First-principles data

Within LDA, polar orthorhombic (Pca21) HfO2 with Sc on 6.25% of the cation sites and compensating vacancies on 1.56% of the O sites ((111) film at -3% biaxial strain, one quasi-random Hf30Sc2O63 cell, uniform polarization reversal with the polar and spacer layers swapping roles) (remark: not checked against measurements) is found to have a switching barrier Eb of 51.8 meV per formula unit, a total energy change on polarization reversal with the dopant configuration frozen of 19.8 meV per formula unit and a half of the polarisation reversal 2P_s along the c-axis of 59.2 μC/cm².
An O atom (bonded to 1 In and 2 Ga; 3.07 Å from the defect) at interstitial H (charge +1; as a hydroxyl; nearest metals Ga at 2.5 Å, In at 2.7 Å, In at 2.9 Å, Zn at 3.1 Å and Ga at 3.1 Å) in amorphous In-Ga-Zn oxide (In:Ga:Zn = 2:3:1) was studied in HSE06 on r2SCAN geometries (remark: such values missed their lab check; a learned potential made the glass), where its C_Q(¹⁷O) equals 6.41 MHz.
Within CCSD(T)//ωB97X-D3(BJ), the gas-phase dissociative electron attachment e⁻ + Ti(NMe2)(OH)3 → Ti(NMe2)(OH)2⁻ + OH (remark: not checked against measurements; a ground state's spin is unsure) is found to have a thermochemical threshold at 0 K of 4.50 eV.
Sc-substituted polar orthorhombic ZrO₂ with Sc on 12.5% of cation sites and 3.12% of the O sites vacant to compensate it ((001) film at 0% biaxial strain, one quasi-random Zr28Sc4O62 cell, lowest unconstrained path found for polarization reversal in 32 formula units) was studied in LDA (remark: not checked against measurements), where its switching barrier Eb equals 5.5 meV per formula unit.
A Si atom (bonded to 1 N at 1.78 Å and 3 Si at 2.36 to 2.55 Å; 2.5 Å from the defect's centre; 1.5 Å into the Si from the interface) at a Si vacancy (charge -1; spin moment 1 μB; 3.8 Å into the Si from the interface) in a stack of Si(001) with an overlayer of Si₃N₄ was studied in HSE06 (remark: one small model of the interface; atoms move off their sites), where its ground-state intrinsic atomic orbital charge q_IAO of Si equals 0.34 e.
Within r2SCAN on HSE06 geometries, C at the O position adjacent to Si at the Hf position in monoclinic hafnia (charge -1, spin 1/2, on the O site with 4 Hf at a mean 2.20 Å, about C1 symmetry, nucleus: Hf with 6 O at 2.05 to 2.30 Å and 1 C at 2.51 Å, 2.51 Å from the atom with the most spin) (remark: this charge is never the stable one; the isotropic part lacks core polarization) is found to have a ¹⁷⁷Hf isotropic hyperfine parameter a_iso of 16.8 MHz and a ¹⁷⁷Hf anisotropic hyperfine parameter b (A∥ = a + 2b) of 2.39 MHz.
Within r2SCAN with a full core hole, an O atom (neighbours In at 2.02 Å (which has 5 O), In at 2.08 Å (5 O), In at 2.17 Å (6 O), In at 2.58 Å (6 O)) in amorphous In-Ga-Zn-O (In:Ga:Zn = 5:1:6) (defect-free, quenched sample 6, 1 eV broadening, energy scale calibrated to ZnO's measured peak) (remark: not checked against measurements; a learned potential made the glass) is found to have a X-ray absorption cross-section σ at O K-edge peak 1 of 2 of 0.85 Mb and an oxygen K-edge photoabsorption cross section at peak 2 of 2 of 0.84 Mb.
Within r2SCAN on r2SCAN+rVV10 geometries, the reaction Sr-O + H2 → Sr-H + H-O of one molecule with one Sr-O bond in amorphous SrTiO₃ network (at one 2.47 Å bond picked for a low product, with the attacked Sr bonded to 8 O, and the leaving O to 1 Ti and 2 Sr at angles of 102° and 117° to the bond) (remark: barely checked against measurements; a learned potential made the glass; other bonds change too; probably about 0.2 eV too low, to judge by coupled cluster on molecules; the search is unsure in glasses with a metal; reducing the cations instead may be far more favourable; the attacked bond doesn't fully break; a higher saddle may lie on the way) is found to have an ETS (vs. free gas + empty glass) of 0.91 eV and an activation energy relative to the molecule's lowest-energy state next to the bond of 0.49 eV.
An ordered monolayer of the amine C10H6F17N (R-NH2 → RNH2*, R = 1H,1H,2H,2H-perfluorodecyl) on pristine Cu(100) (2.63 molecules per nm², 1 per cell) was studied in rev-vdW-DF2, where its N_gauche in the tails equals 0 per cell, its number of adsorbate–surface bonds averaged over the molecules equals 1 per molecule and its N_ads–Cu_surf bond distance equals 2.11 angstrom.
Within HSE06-D3(BJ)//r2SCAN+rVV10, the reaction Si-H* + B(OiPr)3 → Si-B(OiPr)2* + iPrOH (ligand exchange on a hydrogen-ended surface) on hydrogen-passivated Si(100)-2×1 surface with one H bonded to each dimer Si atom (1.18 nm² cell) (remark: not checked against measurements) is found to have an intrinsic activation energy (adsorbed state to transition state) of 2.01 eV, a transition state energy ETS referenced to the non-interacting reactants of 1.31 eV, an Ea,rev (from adsorbed products) of 0.68 eV and an overall kinetic barrier (largest E_later − E_earlier over all pairs of states, counting desorption) of 2.01 eV.
the oxidative addition RhCl(PF₃)(g) + H₂S(g) → RhH(SH)Cl(PF₃)(g) was studied in ωB97M-V//ωB97X-D3(BJ), where its singlet-path transmission coefficient κ (Eckart tunneling, highest TS, 100 °C) equals 1, its singlet-path transmission coefficient κ (Eckart tunneling, highest TS, 200 °C) equals 1, its singlet-path transmission coefficient κ (Eckart tunneling, highest TS, 300 °C) equals 1 and its singlet-path transmission coefficient κ (Eckart tunneling, highest TS, 400 °C) equals 1.
The band of the C-H stretch of CH3 bonded to N (the 3rd highest in wavenumber of 3 such; one mode per cell) at the reacting site after the step O-H* + Hf(NMe2)4 → O-Hf(NMe2)3* + HNMe2 on AlN(10-10), with one OH on each top Al and one H on each top N (0.9 nm² cell) was studied in rev-vdW-DF2 (remark: the product may have lower forms), where its harmonic frequency equals 2822 cm⁻¹.